DFT results

| formula | case | theory | transition-state interatomic distance of the Ga–Ga bond made in the reaction [Å] | d(Cl–As) at the TS (bond formed) [Å] | TS bond length of the Ga–Cl bond that is cleaved [Å] | lower-bound estimate of the transition structure's imaginary frequency [cm^-1] |
|---|---|---|---|---|---|---|
| clean GaAs (110) | reaction GaCl3(g) → GaCl2* + Cl* (dissociative adsorption; GaCl2 goes to the Ga atom and Cl to the As atom) at two top atoms that face each other across a trough (bare Ga and bare As), surface supercell of 1.35 nm² | r2SCAN+rVV10 | 2.58 | 2.50 | 2.58 | 149 |